Task: estimate the harmonic transition-state theory on optB88-vdW//rev-vdW-DF2 result for the decomposition AlBrCl2* → AlCl2* + Br* over Al-terminated γ-TiAl(110) (remark: the same calculation in rev-vdW-DF2 missed its lab check on barriers).
Answer: log10 of the forward rate constant in s⁻¹ at 200 °C 11.1, log10 of the forward rate constant in s⁻¹ at 300 °C 11.4, log10 of the forward rate constant in s⁻¹ at 400 °C 11.6, log10 of the backward rate constant in site⁻¹ s⁻¹ at 300 °C and unit coverages 11.7 and log10 of the reaction probability per gas-surface collision at 300 °C 0.0

Q: What does HSE06 ΔSCF on r²SCAN+rVV10 geometries give for an N atom (bonded to 2 C and Si, and to Zn of the surface) of intact adsorbed SiMe3(NMe2) on bare amorphous InGaZnO4 (coverage 0.86 per nm²) (remark: its lab check passed, but had no case like this; one small patch, and a learned potential made the glass)?
A: The N 1s XPS peak position on a binding-energy scale zeroed at the adsorbate-free surface's vacuum level and calibrated with one measured line is 405.44 eV.

Q: What does r²SCAN-D4/SMD//B3LYP-D4 give for the aqueous cleavage of the Si-O bond of Si(OH)3-OAl(OH)3⁻ (a cluster model of a silicate of Al) by H3PO4 (associative pathway, 3 additional explicit waters, etchant concentration 1 mol/L) (remark: this method missed its lab check; includes the metal's uptake of water; the metal may hold too few waters; forms with a further bridge, which can be much lower, were left out)?
A: The Gibbs free energy of association of the separated reactants into the reactant complex at 25 °C is -32.6 kJ/mol, the Gibbs free energy change at 25 °C from the separated reactants to transition state 1 (Si-O bond-forming step) is 43.0 kJ/mol, the ΔG(INT1, adduct) at 25 °C relative to separated reactants is 28.5 kJ/mol, the ΔG of TS2 vs. separated reactants (H transfer, 25 °C) is 33.2 kJ/mol, the G(INT2, adduct) − G(separated reactants) at 25 °C is 30.4 kJ/mol and the relative Gibbs energy of TS3 (Si-O scission, 25 °C, separated reactants = 0) is 46.0 kJ/mol.

Q: What does LDA on r²SCAN+rVV10 geometries give for a vacuum-separated ZrO2 (010) slab containing 2 cation planes and constructed from the non-centrosymmetric orthorhombic structure (space group Pca2_1) (c as the polar axis, unpassivated) (remark: not checked against measurements; the film left that phase as it relaxed, and what it became depends on the search)?
A: The slab energy in excess of the bulk crystal divided by the total area of both surfaces is 1.545 J m-2, the ΔE_tot w.r.t. the bulk P21/c phase is 1333.1 meV per cation and the vacuum-level difference ΔE_vac between the two sides (absolute value) is 0.00 eV.